First-principles data

α-cristobalite SiO2(101) slab bearing 4.9 single silanols (≡Si-OH) per square nanometer of surface, band of the bend of OH bonded to Hf and Si (mixed with the Si-O stretch of OH bonded to Si; bend of OH bonded to Si; 2 modes per cell) at the reacting site before the step Hf-O-H* + Ti(OMe)4 → Hf-O-Ti(OMe)3* + MeOH (earlier: HfCl4 binds at O-H and loses Cl as HCl, then H2O replaces the grafted group's Cl with OH, releasing HCl (three times)), 1.6 nm² surface cell
functional: rev-vdW-DF2
remark: not checked against measurements
IR band intensity per simulation cell (electric field along the surface normal): 15 km/mol